Simulation summary

## an extra Sb atom in amorphous Ti37Al27C36, relaxed from the largest voids, mean over sites
r2SCAN results
remark: a learned potential made the glass
Sb magnetic moment at the energy minimum: 0 μB
nearest-neighbour distance from Sb at its equilibrium position: 2.66 Å

## hexagonal niobium diboride in P6/mmm, antimony hopping between interstitial positions
r2SCAN results
μ(Sb) at the transition state: 0 μB
V_rel (saddle point): 35.6 Å3
minimum Sb-B distance at the transition state: 2.29 Å
minimum Sb-Nb distance at the transition state: 2.60 Å